Simulation summary

| formula | case | method | remark | log10 of the desorption rate constant in s⁻¹ (200 °C) | log10 of the desorption rate constant in s⁻¹ (300 °C) | log10 of the desorption rate constant in s⁻¹ (400 °C) |
|---|---|---|---|---|---|---|
| Al(CH3CH(CH2)CH3)2Cl adsorbed on Al/Cu-terminated η2-CuAl(001) (axes b < c < a) | - | detailed balance with unit sticking on rev-vdW-DF2 | this method missed its lab check on binding energies | -1.9 | 1.7 | 4.2 |
| MeCpH adsorbed on Al-terminated D023-ZrAl3(110) | MeCpH: 1-methylcyclopentadiene | detailed balance with unit sticking on r²SCAN+rVV10//rev-vdW-DF2 | the same calculation in rev-vdW-DF2 missed its lab check on binding energies | 6.3 | 8.3 | 9.7 |